First-principles data

- fluorinated monoclinic HfO<sub>2</sub>(-111) at a coverage of 18.3 F nm⁻², recoil ejection of O from the surface, kick along the outward normal to the O atom, which has 3 O-Hf bonds to the surface and lies 1.84 Å below the highest atom, 1.31 nm² cell at 0 K: RPBE on r²SCAN geometries (remark: not checked against measurements) vertical dissociation energy for removing a neutral oxygen atom at fixed geometry 9.03 eV